First-principles data

KHSe (Cc) was studied in DFT-PBEsol, where its mean distance from the K site to its 12 nearest neighbours equals 3.747 Å.